{"formula": "Pb3MgSnTe5", "sg": "R3m", "xc": "HSE06", "calculated band gap [eV]": 0.78}